Crystal	Space group	System	Method	Remark	Voronoi spin population of the atom [electrons]
diamond cubic Si	Fd-3m	Ge on Si's site next to interstitial Si, charge +1, spin 1/2, about Cs symmetry, nucleus: Si with 6 Si at 2.41 to 2.53 Å, part of the defect and with the most spin	DD-PBE0 on HSE06 geometries	this charge is never the stable one	0.215